Calculated properties

[transition-state theory on optB88-vdW//r2SCAN+rVV10] clean Mo(110), tetrakis(dimethylamido)molybdenum adsorbed on a full inhibitor layer of acetylacetone (enol) (bound by Hacac → C5H7O2* + ½ H2; 3.3 per nm²), slab cell with a surface area of 1.54 nm² (remark: not checked against measurements; with estimated vibrations): Arrhenius activation energy of molecular desorption at 250 °C = 0.78 eV, decadic logarithm of the molecular desorption rate constant in s⁻¹ at 150 °C = 9.3, decadic logarithm of the molecular desorption rate constant in s⁻¹ at 250 °C = 11.1, decadic logarithm of the molecular desorption rate constant in s⁻¹ at 350 °C = 12.3
[HSE06] 4H-carborundum (P63mc), N_C–V_Si complex, 4H polytype, charge 0, spin 3/2, on the hexagonal site of C and the quasi-cubic site of Si, about Cs symmetry, nucleus: C with 4 Si at 1.88 to 1.91 Å, 2.92 Å from the atom with the most spin, mean of 2 alike (remark: a state with opposed spins is lower; not HSE06's ground state): principal ¹³C hyperfine coupling constant of smallest magnitude = 5.37 MHz, principal ¹³C hyperfine coupling constant of intermediate magnitude = 5.53 MHz, largest-magnitude principal value of the ¹³C hyperfine tensor = 10.2 MHz, core polarisation term of the ¹³C isotropic HFCC = -1.52 MHz
[a mean-field microkinetic model on optB88-vdW//rev-vdW-DF2 (worse than guessing on published processes)] thermal ALD cycle ScCl3 → purge → AlH(CH3)2 → purge for Al3Sc on the Al/Sc-terminated (111) surface of Al3Sc, doses: 10 Pa for 2 s then 100 Pa for 10 s, with 5 s purges (remark: this model missed its lab check; saturation is unsure, as dense layers rebuild the surface; the cycles deposit an excess of the co-reactant's metal, with solid C favoured; the co-reactant alone keeps depositing its own metal): net Al GPC at 200 °C = 780 atoms/nm², net Sc GPC at 200 °C = 0.014 atoms/nm², net Al GPC at 300 °C = 38000 atoms/nm², net Sc GPC at 300 °C = 0.018 atoms/nm², net Al GPC at 400 °C = 300 atoms/nm², net Sc GPC at 400 °C = 0.00 atoms/nm²
[r2SCAN] amorphous In-Ga-Zn oxide (In:Ga:Zn = 10:1:1), O atom (bonded to 4 In at 2.08 to 2.24 Å), defect-free, quenched sample 4 (remark: such values missed their lab check; a learned potential made the glass): ¹⁷O quadrupole coupling constant (C_Q) = -3.35 MHz, EFG tensor asymmetry = 0.04
[HSE06] La2O3 on HfO2 (both amorphous), O atom (bonded to 3 Hf at 2.04 to 2.10 Å; 5.9 Å into the amorphous HfO2 from the interface) in a stack (remark: one small model of the interface): oxygen partial atomic charge (IAO scheme, ground state) = -0.75 e
[PBEsol] P21/c-phase ZrO2 with 3.12% of cation sites La, 3.12% of cation sites Y and 1.56% of O sites vacant to compensate charge, σ = 0, single SQS configuration, Zr30LaYO63: average clamped static dielectric constant = 21.0, lowest principal static dielectric constant at constant strain = 17.6, intermediate principal low-frequency dielectric constant at constant strain, ionic plus electronic = 22.0, maximum principal static dielectric constant, strain-clamped = 23.4
[HSE06] diamond cubic Si (Fd-3m), vacancy of Si next to interstitial O, in its lowest form at each charge: charge-state transition level (0/-1) referenced to the VBM = 0.90 eV, pressure coefficient of the energy separation from the VBM up to the (0/-1) level = 26 meV/GPa, ∂(E_CBM − ε(0/-1))/∂P = -43 meV/GPa
[HSE06] β-gallium sesquioxide, point defect S_O, most stable geometry for each charge state (remark: not checked against measurements): (+2/0) charge transition level above the VBM at -1.5% hydrostatic volume change = 1.566 eV, (+2/0) charge transition level above the VBM at +1.5% hydrostatic volume change = 1.564 eV, CTL (+2/0) referenced to the valence band edge, -2% in-plane biaxial strain on (001) = 1.575 eV, CTL (+2/0) referenced to the valence band edge, +2% in-plane biaxial strain on (001) = 1.459 eV, (+2/0) charge transition level above the VBM at -1% strain under uniaxial stress along [100] = 1.585 eV, (+2/0) charge transition level above the VBM at +1% strain under uniaxial stress along [100] = 1.540 eV
[r2SCAN+rVV10//rev-vdW-DF2] CHCHCHCHC/IrAl(110) with mixed Al/Ir termination (remark: the same calculation in rev-vdW-DF2 missed its lab check): E_form using CH4 gas and H2 gas as references = 6.53 eV
[r2SCAN on HSE06 geometries] indium gallium zinc oxide (InGaZnO4) (P2/m), W_In–V_In complex, Ga and Zn ordered in rows, charge +2, spin 1, on the In site with 6 O at a mean 2.19 Å and the In site with 6 O at a mean 2.19 Å, about C2 symmetry, nucleus: In with 6 O at 2.11 to 2.22 Å, 2.22 Å from the atom with the most spin, mean of 2 alike (remark: the isotropic part lacks core polarization): isotropic part of the ¹¹⁵In hyperfine interaction = -47.1 MHz, ¹¹⁵In dipolar hyperfine coupling T (A∥ = A_iso + 2T) = -1.11 MHz
[RPBE//rev-vdW-DF2] reaction SiI* → I* + Si* on Si-terminated ZrSi2(021) (axes c < a < b) (remark: not checked against measurements): reaction energy with each species adsorbed separately = -0.27 eV
[LC-ωPBE-D3(BJ)/SMD//B3LYP-D4 with no outer waters] aqueous conversion of [Fe(C2H6O2)(H2O)4]³⁺ (octahedral, sextet, ligand bound by 2 alcohol OH, protonated at coordinated alcohol O ×2) to [Fe(C2H6O2)(H2O)6]³⁺ (pentagonal bipyramidal, sextet, ligand bound by 1 alcohol OH, protonated at alcohol O and coordinated alcohol O), balanced by liquid water; ligand, in any protonation state: ethylene glycol (remark: not checked against measurements): standard free energy change ΔG° at 25 °C = 43.3 kJ/mol
[ωB97M-V/SMD//B3LYP-D4] second intermediate in the aqueous cleavage of the P-O bond of PO(OH)2-OSi(OH)3 (a cluster model of phosphosilicate glass) by HF with H3O⁺, 3 further explicit waters, etchant at 1 mol/L, its parts already together, associative path; at this point: adduct: Wiberg bond index of the P–O bond to the leaving group = 0.52, IAO-derived charge of the phosphorus center = 2.25 e, intrinsic atomic orbital (IAO) charge of the departing oxygen = -0.99 e, P-F WBO (newly formed bond) = 0.50
[HSE06 on r2SCAN geometries] amorphous Ga-Zn oxide (Ga:Zn = 2:1), O atom (bonded to 1 Ga and 2 Zn at 1.81 to 1.94 Å), defect-free, quenched sample 1 (remark: such values missed their lab check; a learned potential made the glass): ¹⁷O quadrupole coupling constant (C_Q) = 5.28 MHz
[HSE06] hafnium(IV) oxide (HfO2) (Pca21), Mg_Hf–V_O complex, most stable geometry for each charge state (remark: the supercell may bias an open shell's anisotropy; not checked against measurements): (0/-1) charge transition level above the VBM at -1.5% hydrostatic volume change = 4.505 eV, (0/-1) charge transition level above the VBM at +1.5% hydrostatic volume change = 4.503 eV, CTL (0/-1) referenced to the valence band edge, -2% in-plane biaxial strain on (001) = 4.536 eV, CTL (0/-1) referenced to the valence band edge, +2% in-plane biaxial strain on (001) = 4.475 eV, (0/-1) charge transition level above the VBM at -1% strain under uniaxial stress along [100] = 4.494 eV, (0/-1) charge transition level above the VBM at +1% strain under uniaxial stress along [100] = 4.512 eV
[r2SCAN+rVV10] α-cristobalite SiO2(101) with 4.9 OCH3 per nm² and adsorbed NH3, 0.61 intact molecules per nm² (remark: distant slab atoms move, so it may depend on the cell's size; at best metastable, as a reacted form is lower in r2SCAN+rVV10): minimum H-bond length, adsorbate N-H···O (H···acceptor distance) = 2.20 Å, largest adsorption-induced change in N-H bond length = 0.003 Å
[optB88-vdW//rev-vdW-DF2] the reaction CH3C(CH3)NH* → CH3C(CH3)N* + H* on W(110) (remark: the same calculation in rev-vdW-DF2 missed its lab check): intrinsic activation energy of the surface step, from the adsorbed reactant = 0.67 eV, transition-state energy relative to the gas-phase reactant = -1.57 eV
[rev-vdW-DF2] HCOOH(ads) → COOH(ads) + H(ads) on Ru(0001) at a CO precoverage of 9.8 nm⁻², lateral cell area: 1.02 nm² (remark: this method missed its lab check on clean surfaces' barriers): intrinsic activation energy of the surface step, from the adsorbed reactant = 1.04 eV, activation energy of the reverse reaction from the separately adsorbed products = 1.07 eV, ΔETS relative to the clean surface (gas-phase reference for both) = 0.46 eV
[r2SCAN+rVV10] one Ir atom on free-standing monolayer 1T-PtSe2 with one Se vacancy in the upper face (remark: not checked against measurements; may not be converged; from below, a trap on the path costs more to leave; assumes that the spin changes freely): permeation barrier through the sheet from the upper side, relative to the adsorption site where the atom lands = 3.31 eV, out-of-plane diffusion barrier across the sheet from the bottom side, from the landing site = 0.48 eV
[DD-RSH-CAM] α-aluminum(III) oxide (R-3c), point defect Ge_Al: r_min(Ge–O), charge state q = +1 = 1.83 Å, Ge dopant offset from the lattice site at q = +1 = 0.02 Å, r_min(Ge–O), charge state q = -1 = 2.06 Å, Ge dopant offset from the lattice site at q = -1 = 0.28 Å, r_min(Ge–O), charge state q = -3 = 2.05 Å, Ge dopant offset from the lattice site at q = -3 = 0.68 Å
[r2SCAN] C54 TiSi2(001) with one adsorbed S atom per cell, 157 Å² surface cell, with a the shortest axis and c the longest (remark: not checked against measurements; the bare face reconstructs in this cell): fraction of reflected electrons with conserved in-plane wavevector = 0.58, fraction of electron reflection that is interband = 0.34
[vdW-DF2] Al(CH3)3 on a clean Ti(0001) slab, 0.84 intact molecules per nm² (remark: the same calculation in r2SCAN+rVV10 missed its lab check; at best metastable, as a reacted form is lower in r2SCAN+rVV10): binding energy relative to ½ Al2Me6(g) (negative = more stable than the free dimer) = -0.78 eV
[B3LYP-D4/C-PCM] aqueous cleavage of the Si-O bond of Si(CH3)3-OSi(OH)3 (a cluster model of a silylated oxide or low-k film) by F⁻ with NH4⁺, associative reaction path, 1 M etchant as a preformed complex, 3 added explicit waters (remark: this method missed its lab check): rise in G at 25 °C evaluated between the same two points as the ωB97M-V barrier = 96.1 kJ/mol
[LDA] polar orthorhombic (Pca21) Hf0.5Zr0.5O2 with Se on 3.12% of the anion sites, σ = 0, single SQS configuration, Hf16Zr16O62Se2 (remark: not checked against measurements): a lattice parameter = 5.235 Å, lattice constant b = 5.043 Å, c-axis lattice parameter = 5.032 Å